The recoil ejection of Cl from the surface of pristine Cu(110) after an uptake of 16.7 Cl atoms nm⁻² (kick along the outward normal to the Cl atom, which has 2 Cl-Cu bonds to the surface and lies 2.61 Å below the highest atom, 0.72 nm² cell at 0 K) was studied in r²SCAN, where its mean length of its Cl-Cu bonds to the surface before the kick equals 2.17 angstrom, its q(Cl) of the kicked atom (Bader partitioning, before recoil) equals -0.51 e and its avg. Bader charge (bonded Cu neighbors, pre-kick) equals 0.62 e.